Q: What does DFT-r2SCAN give for La3Al4Si2 (C2/m)?
A: The EFG V_zz (Si) is -0.83 ×10²¹ V/m² and the EFG asymmetry parameter η at the Si site is 0.21.

Q: What does DFT-r2SCAN give for RhPd2Pt2 (R-3m)?
A: The L* is 88, the a* coordinate in CIELAB color space is 1, the color parameter b* is 1 and the C* is 2.

Q: What does DFT-r2SCAN give for NdAl2Ge2 (P-3m1)?
A: The bulk modulus K is 76 GPa.

Q: What does r2SCAN+U give for Cu2AuF6 (C2/c)?
A: The minimum Cu–F interatomic distance is 1.86 Å and the minimum Au–F interatomic distance is 2.08 Å.

Q: What does DFT-r2SCAN give for TaRhIrGa (I-4m2)?
A: The real dielectric function ε_1(633 nm) is 14 and the imaginary dielectric function ε_2(633 nm) is 23.

Q: What does DFT-r2SCAN give for La5RhAg4 (P4/mmm)?
A: The L* is 76, the a* coordinate in CIELAB color space is -6, the color parameter b* is 4 and the C* is 7.

Task: estimate the DFT-r2SCAN result for LaMg4Rh2 (P4_2/mnm).
Answer: L* 82, a* coordinate in CIELAB color space 1, color parameter b* 3 and C* 3

Task: estimate the DFT-r2SCAN result for Hf3ZrC2Se2 (P3m1).
Answer: width of the photon-energy range with hyperbolic dispersion 0.00 eV and avg. Im ε_inter for λ from 800 to 2500 nm 30

Q: What does r2SCAN+rVV10 give for Ba2AgAl (R3m)?
A: The unscreened Drude plasma energy is 2.39 eV, the lowest unscreened intraband plasma energy over electric-field directions is 2.18 eV, the lowest bulk plasmon energy is 7.72 eV, the quasi-static Q_LSPR (−ε_1/ε_2) at 633 nm is 0.97, the solar absorptance α_s (opaque) is 41 % and the visible light transmittance of a 10 nm film is 54 %.

Q: What does DFT-r2SCAN give for KHg (P-1)?
A: The λ at the reflectance dip is 460 nm and the reflectance R(λ_dip) is 9 %.

Q: What does DFT-r2SCAN give for CaNF (C2/m)?
A: The average Bader volume of Ca is 12.0 Å³, the average Bader volume of N is 13.5 Å³ and the average Bader volume of F is 15.3 Å³.

Q: What does DFT-r2SCAN give for BiV3O9 (C222_1)?
A: The average Bi Bader charge is 2.18 e, the average V Bader charge is 2.28 e and the average O Bader charge is -1.00 e.

Q: What does r2SCAN+rVV10 give for Sm3Au3Bi4 (I-43d)?
A: The average Bader volume of Sm is 19.8 Å³, the average Bader volume of Au is 25.8 Å³ and the average Bader volume of Bi is 30.9 Å³.

Task: estimate the DFT-r2SCAN result for Ag6ZnSb (P4/mmm).
Answer: L* 88, a* coordinate in CIELAB color space 2, color parameter b* 12 and C* 12

Task: estimate the r2SCAN+rVV10 result for CaTi8S16 (P-3m1).
Answer: Ti 3d electron count per atom (filled states) 2.7, S 3p electron count per atom (filled states) 4.6 and normalized first moment of the occupied S 3p projected density of states about E_F -3.57 eV

Q: What does DFT-r2SCAN give for AgH2As3O9 (P-1)?
A: The electron effective mass m* is 0.44 m0.

Task: estimate the r2SCAN+rVV10 result for NH4CsI2 (I4_1/amd).
Answer: EFG V_zz (I) 6.04 ×10²¹ V/m², EFG asymmetry parameter η at the I site 0.76, absolute value of eQV_zz/h at the iodine nucleus 101 MHz and maximum iodine nuclear quadrupole resonance (NQR) frequency 27.7 MHz

Task: estimate the DFT-r2SCAN result for Rh2TiIn (I4/mmm).
Answer: EFG V_zz (Rh) 1.53 ×10²¹ V/m², EFG asymmetry parameter η at the Rh site 0.00, EFG V_zz (Ti) -0.45 ×10²¹ V/m², EFG asymmetry parameter η at the Ti site 0.00, absolute value of eQV_zz/h at the titanium nucleus 2.66 MHz and maximum titanium nuclear quadrupole resonance (NQR) frequency 0.570 MHz

Q: What does r2SCAN+U give for Li3V2(PO4)3 (P2_1/c)?
A: The valence-band hole effective mass at an angle of 8° to c is 16 m0, the valence-band hole effective mass at an angle of 8° to the reciprocal axis a* is 20 m0 and the hole eff. mass (b direction) is 20 m0.

Task: estimate the DFT-r2SCAN result for HfZrTiNi2Pd2As4 (Pm).
Answer: G-modulus 60.9 GPa, Young's modulus 160 GPa, Poisson ratio 0.31, mass per unit volume 8.62 g cm⁻³, bulk modulus 141 GPa and universal anisotropy index A^U 0.20

Task: estimate the r2SCAN+rVV10 result for HgSe (P63/m).
Answer: real dielectric function ε_1(633 nm) 8.0 and imaginary dielectric function ε_2(633 nm) 3.4

Q: What does DFT-r2SCAN give for TlBa2PaO6 (C2/m)?
A: The ΔE(VB1–VB2) is 0.09 eV.

Q: What does DFT-r2SCAN give for L12 Fe3Al (Pm-3m)?
A: The unscreened plasma frequency is 3.86 eV, the Fermi velocity v_F (rms) is 4.24 ×10⁵ m/s, the ρ_0λ product is 15.8 ×10⁻¹⁶ Ω m² and the charge-current spin polarization P_j is 28 %.

Task: estimate the DFT-r2SCAN result for Ti4Ta2Al3C3 (C2/c) (remark: metallic, and in good metals electrons carry most of the heat).
Answer: K/G 1.25, P-wave velocity V_P 7.11 km/s, S-wave velocity V_S 4.42 km/s, mean sound speed 4.88 km/s, Θ_D 603 K and κ_min 1.5 W m-1 K-1

Q: What does DFT-r2SCAN give for Zr3RuRh2 (P4/mmm)?
A: The avg. Im ε_inter for λ from 800 to 2500 nm is 31.

Task: estimate the r2SCAN+rVV10 result for C11H9CdN7O4 (P-1).
Answer: ΔE(VB1–VB2) 0.00 eV

Task: estimate the r2SCAN+rVV10 result for Hg2Tl2Te (R-3m).
Answer: DOS at the Fermi level (SOC included) 0.07 per eV per atom

Q: What does DFT-r2SCAN give for Zn4TlP3 (R-3m)?
A: The Zn 3d electron count per atom (filled states) is 10, the normalized first moment of the occupied Zn 3d projected density of states about E_F is -7.50 eV, the Tl 6s electron count per atom (filled states) is 1.9, the normalized first moment of the occupied Tl 6s projected density of states about E_F is -5.42 eV, the Tl 6p electron count per atom (filled states) is 1.1 and the P 3p electron count per atom (filled states) is 4.6.

Task: estimate the r2SCAN+rVV10 result for Ba2CaIr (Immm).
Answer: DOS at the Fermi level (SOC included) 0.53 per eV per atom

Q: What does r2SCAN+rVV10 give for C20H8CoN6S8 (P-1)?
A: The K/G is 2.29, the P-wave velocity V_P is 3.30 km/s, the S-wave velocity V_S is 1.74 km/s, the mean sound speed is 1.94 km/s, the Θ_D is 243 K and the κ_min is 0.67 W m-1 K-1.

Q: What does DFT-r2SCAN give for Nb6Ru5Ir (Cm)?
A: The minimum Nb–Ru interatomic distance is 2.61 Å, the minimum Nb–Ir interatomic distance is 2.68 Å and the nearest-neighbour spacing d(Nb–Nb) is 2.76 Å.

Task: estimate the DFT-HSE06 result for Fr2S2 (Immm).
Answer: calculated band gap 2.3 eV